Calculated properties

PBEsol on r²SCAN geometries gives an excess In atom in non-crystalline Ti$_{47}$N$_{33}$O$_{20}$ (largest-void insertion with ionic relaxation, mean of the per-site values) (remark: not checked against measurements; a learned potential made the glass; the glass settled further at some sites) an E$_{sol}$ (ref. bulk In) of 1.21 eV. PBEsol on r²SCAN geometries gives Nb-site Os (OsNb) in niobium disilicide (P6$_2$22) (remark: not checked against measurements) a solution energy of Os relative to bulk Os and bulk Nb of 1.25 eV. harmonic transition-state theory on RPBE//rev-vdW-DF2 gives the reaction Ru(acac)3* → Ru(CH3C(O)CHC(CH2)O)(acac)2* + H* on Al/Ru-terminated RuAl(110) (acac: acetylacetonate) (remark: the barrier may be far too high, as the path may not begin at the reactant's lowest pose) a log10 of the forward rate coefficient in s⁻¹ at 200 °C of 6.9, a log10 of the forward rate coefficient in s⁻¹ at 300 °C of 7.9, a log10 of the forward rate coefficient in s⁻¹ at 400 °C of 8.5, a log10 of the reverse rate constant in s⁻¹ at 300 °C, per site at unit coverages of 5.7 and a log10 of the reactive uptake coefficient per gas-surface collision at T = 300 °C of -14.6. ωB97M-V/SMD//B3LYP-D4 with no outer waters gives [Sb(C$_3$H$_2$O$_4$)(OH)$_4$]− in water (octahedral, singlet, ligand bound by 2 carboxyl O; ligand, in any protonation state: malonate) a Sb partial atomic charge (IAO) of 2.40 e, a total IAO charge on the malonate ligand of -1.31 e, a mean IAO charge of the hydroxo ligands of -0.52 e and a max q$_{IAO}$(H) of 0.405 e. PBEsol ΔSCF on r²SCAN+rVV10 geometries predicts that an O atom (bonded to H and O) of intact adsorbed H2O2 on Si$_{0.5}$Ge$_{0.5}$(100)-p(2×2) (clean, asymmetric-dimer model) (θ = 0.82 nm⁻²) (remark: not checked against measurements; one random arrangement of the alloy; at best metastable, as a reacted form is lower; less sure, as electrons probably drifted into a level that the hole pulls down) has an O 1s core-level shift (CLS) referenced to the O with H and O as bonded neighbors in isolated gas-phase H$_2$O$_2$ of -3.93 eV. RPBE//rev-vdW-DF2 gives *CH$_3$CHCHC → *CH$_3$CCHC + *H over Rh(100) (remark: not checked against measurements) a reaction energy for separately adsorbed reactants and products of 0.31 eV. r²SCAN with semicore states gives a Zn atom (bonded to 4 O at 1.98 to 2.03 Å) in amorphous oxide of In and Zn in the atomic ratio 1:3 (pristine, quenched model 7) (remark: such values missed their lab check; a learned potential made the glass; the sign means little, as η is near 1) a ⁶⁷Zn C_Q of 11.3 MHz. r²SCAN with semicore states predicts that an O atom (bonded to 2 Ga and 1 Zn at 1.82 to 2.00 Å) (the higher in coupling of 2 such) in amorphous phase of In-Ga-Zn-O with 1:4:1 cation stoichiometry (pristine, quenched model 4) (remark: such values missed their lab check; a learned potential made the glass; the sign means little, as η is near 1) has an electric quadrupole coupling constant C_Q of the O-17 nucleus of 5.07 MHz. rev-vdW-DF2 predicts that an ordered monolayer of the phosphonic acid C18H39O3P (R-PO(OH)2 → RPO3H* + ½ H2, R = octadecyl) on bare CoSi2(111), ending in a Si-Co-Si trilayer (grafting density 4.1 molecules/nm², 2 per simulation cell) (remark: this kind of calculation missed its lab check; a proton has passed between the heads, so the equation gives their average form; includes a rearrangement of the surface) has a molecular layer thickness, taken as the vertical distance from the uncoated surface's top atom to the layer's top atom, H not counted of 19.3 Å. DFT-r2SCAN gives an In atom (bonded to 5 O and 1 H; to 6 O without the defect; 2.29 Å from the defect) at an O vacancy holding one H (charge +1; as H on metal; the missing O was bonded to 4 In; nearest metals In at 2.0 Å, In at 2.4 Å, In at 2.5 Å, In at 2.7 Å and Zn at 3.1 Å) in amorphous oxide of In and Zn in the atomic ratio 5:1 (remark: such values missed their lab check, which had only other elements; a learned potential made the glass) a ¹¹⁵In quadrupole coupling C_Q (eQV_zz/h) of 226 MHz and an asymmetry η$_Q$ of the quadrupole coupling tensor of 0.54. ωB97X-D3(BJ) predicts that the gas-phase reaction Ru(dmbd)(CO)2 + Si(NH2)4 → RuH(NHSi(NH2)3)(dmbd)(CO)2 (second reactant: a molecular model of an amino group; surface modeled: silicon nitride; dmbd: 2,3-dimethylbutadiene) (remark: the new group bends back onto the metal, which a surface may not allow) has a ΣZPE(products) − ΣZPE(reactants) of 3.1 kJ/mol. DFT-HSE06 gives the N self-interstitial (N$_{\mathrm{i}}$) in aluminum nitride (total spin moment of 1 μB in the +2 charge state and 2 μB in the +1 charge state) (remark: such values missed their lab check) a PL FWHM (0 K, electron capture, initial charge +2) of 0.62 eV. r²SCAN-D4//ωB97X-D3(BJ) predicts that the gas-phase ligand-exchange reaction NbI$_5$ + Al(CH$_3$)$_2$Cl → NbClI$_4$ + Al(CH$_3$)$_2$I (remark: not checked against measurements) has an enthalpy change from reactants to products at 298 K of 1.0 kJ/mol. r²SCAN+rVV10 predicts that the reaction Hf* + 4 F* + 4 HNMe2(g) → Hf vacancy + Hf(NMe2)4(g) + 4 HF(g) at a top Hf atom (originally bonded to 6 F; already out on the surface, 6.3 Å from its lattice site) on F-covered monoclinic HfO$_2$($\bar{1}$11), 18.3 F atoms/nm² (reconstructed surface, 1.31 nm² cell) (remark: this method missed its lab check on which materials etch; the surface has many rebuilt forms, and lower ones may exist; the surface is metastable, as it has a lower form) has an overall reaction energy, normalised to the number of atoms removed of 7.37 eV. r²SCAN+rVV10 gives a single Ru adatom at a close-packed step of Au(100) (remark: the adatom is metastable, as it's lower once it enters or rearranges the surface) a nearest-neighbor Au distance at the step foot of 2.65 Å, a Bader charge at the foot of the step of 0.46 e and an unsigned Hirshfeld atomic spin moment at the foot of the step of 2.52 μB. HSE06-D3(BJ)//r²SCAN+rVV10 gives the ligand transfer F* + BCl3 → Cl* + BFCl2, which hands Cl to a top Sc atom (originally bonded to 5 F; already with 1 Cl in place of as many F) on ScF$_3$(100) surface at its five-coordinated site (cell area 1.62 nm²) (remark: not checked against measurements; other bonds change too; the product has a lower form) an overall reaction energy, separated reactants to separated products of 0.14 eV and a ΔE$_{des}$ of the gaseous product of 0.64 eV.